First-principles data

Pca2_1 Hf$_{0.5}$Zr$_{0.5}$O$_2$ (111) slab in vacuum (4 cation layers), polarized along c, alternating planes of hafnium and zirconium, F⁻ attached to the positive face and fluorine substituted for oxygen on the negative face, 1 of each per 45 Å²
functional: r²SCAN+rVV10
remark: not checked against measurements
surface stress along the 7.14 Å cell edge (tensile positive): 4.59 N/m
surface stress σ$_s$ perpendicular to the 7.14 Å cell vector (negative if compressive): 3.15 N/m
shear surface stress along the 7.14 Å cell edge (absolute value): 0.18 N/m